Simulation summary

| Formula | System | Functional | Remark | Energy of the heaped or upright form less the flat-lying form [eV] |
|---|---|---|---|---|
| Pd6 adsorbed on single-layer 1T-PtSe$_{2}$ | unreacted with the surface | DFT-PBEsol | the same calculation in r2SCAN+rVV10 missed its lab check; rests on an intact structure that is metastable against reacting with the surface | 0.18 |
| a 4-atom Re cluster on bare NiAl(110) | unreacted with the surface | r2SCAN+rVV10 | this method missed its lab check | 1.89 |
| 6-atom iron cluster on an unsupported MoS$_{2}$ monolayer with one out of 16 upper-layer S atoms missing | unreacted with the surface | HSE06+D3(BJ)//r2SCAN+rVV10 | the same calculation in r2SCAN+rVV10 missed its lab check; the program warned about an electronic state; the flat form isn't level | -0.90 |
| 5-atom bismuth cluster supported on hydroxylated α-Al$_{2}$O$_{3}$(0001) bearing 15.3 bridging OH per square nanometre | unreacted with the surface | r2SCAN+rVV10 | this method missed its lab check; the flat form isn't level | -0.86 |
| Au_5 cluster on 1L-MoSe$_{2}$ | unreacted with the surface | rev-vdW-DF2 | the same calculation in r2SCAN+rVV10 missed its lab check; the flat form isn't level | -0.09 |
| Nb_4 cluster on the clean GaN(10$\bar{1}$0) surface | unreacted with the surface | DFT-PBEsol | the same calculation in r2SCAN+rVV10 missed its lab check; the flat form isn't level | 1.36 |
| cluster of 6 gold atoms on adsorbate-free CoSi$_{2}$(111) whose surface is a Si-Co-Si trilayer | unreacted with the surface | r2SCAN+rVV10 | this method missed its lab check; the heaped form may be barely stable, or a saddle | 0.42 |
| Sb_6 cluster on the clean RuAl(110) surface | unreacted with the surface | DFT-PBEsol | the same calculation in r2SCAN+rVV10 missed its lab check | 2.64 |
| Mn4 adsorbed on single-layer 1T-HfS$_{2}$ | unreacted with the surface | DFT-PBEsol | the same calculation in r2SCAN+rVV10 missed its lab check; its magnetic state differs between methods; the flat form isn't level | -0.27 |
| 3-atom Fe cluster on CH$_{3}$-terminated Si(111), with one CH$_{3}$ per top-layer Si atom | unreacted with the surface | r2SCAN+rVV10 | this method missed its lab check; an atom lies within the surface; may include a change of the surface itself; the lowest form lies wholly beneath the top layer; the two forms lie at unlike depths, so it's no preference of shape; its magnetic state differs between methods; the flat form isn't level | 2.21 |
| Nb_4 cluster on 1L-WS$_{2}$ | unreacted with the surface | r2SCAN+rVV10 | this method missed its lab check | -0.80 |
| Ru_4 on α-cristobalite SiO$_{2}$(101) with 4.9 Cl/nm² | unreacted with the surface | HSE06+D3(BJ)//r2SCAN+rVV10 | the same calculation in r2SCAN+rVV10 missed its lab check; may include a change of the surface itself; rests on an intact structure that is metastable against reacting with the surface; the flat form may be barely stable, or a saddle; the flat form isn't level | -0.62 |
| 4-atom indium cluster on the bare (0001) face of β-Si$_{3}$N$_{4}$ | unreacted with the surface | r2SCAN+rVV10 | this method missed its lab check; the surface is metastable, as it has a lower form | 0.82 |
| Mn_6 cluster on 1L-MoTe$_{2}$ | unreacted with the surface | r2SCAN+rVV10 | this method missed its lab check; rests on an intact structure that is metastable against reacting with the surface; its magnetic state differs between methods | -0.30 |
| a 3-atom Sb cluster on Rh(111) | unreacted with the surface | DFT-PBEsol | the same calculation in r2SCAN+rVV10 missed its lab check | 3.15 |
| a 6-atom Pd cluster on Al(111) | unreacted with the surface | DFT-PBEsol | the same calculation in r2SCAN+rVV10 missed its lab check; a larger cell may hold a lower, longer shape; rests on an intact structure that is metastable against reacting with the surface | 1.51 |
| Mn_4 cluster on the clean ZrN(100) surface | unreacted with the surface | r2SCAN+rVV10 | this method missed its lab check | 0.54 |
| a 2-atom Sb cluster on bare InP(110) | unreacted with the surface | r2SCAN+rVV10 | this method missed its lab check | 0.95 |
| a 6-atom Mn cluster on bare RuO2(110) | unreacted with the surface | DFT-PBEsol | the same calculation in r2SCAN+rVV10 missed its lab check; a larger cell may hold a lower, longer shape; rests on an intact structure that is metastable against reacting with the surface; the slab's magnetism may be an artefact | 0.63 |
| Bi_5/Ge(100)-p(2×2), clean, asymmetric dimers | unreacted with the surface | DFT-PBEsol | the same calculation in r2SCAN+rVV10 missed its lab check | 0.33 |
| a 4-atom Sb cluster on bare GaAs(110) | unreacted with the surface | rev-vdW-DF2 | the same calculation in r2SCAN+rVV10 missed its lab check | 0.65 |
| cluster of 5 tungsten atoms on hydroxylated monoclinic HfO$_{2}$($\bar{1}$11) with 2.3 terminal OH per nm² and 2.3 bridging OH per nm² | unreacted with the surface | r2SCAN+rVV10 | this method missed its lab check; rests on an intact structure that is metastable against reacting with the surface; the flat form isn't level | -2.37 |
| Sb_6 cluster on the clean TaC(100) surface | unreacted with the surface | RPBE | the same calculation in r2SCAN+rVV10 missed its lab check | 0.27 |
| Mg_5 cluster on the clean MgO(100) surface | unreacted with the surface | DFT-PBEsol | the same calculation in r2SCAN+rVV10 missed its lab check; a larger cell may hold a lower, longer shape | -0.24 |
| 3-atom Mn cluster on Ru(0001) covered by a full monolayer of H in fcc hollow sites | unreacted with the surface | r2SCAN+rVV10 | this method missed its lab check; rests on an intact structure that is metastable against reacting with the surface | 1.49 |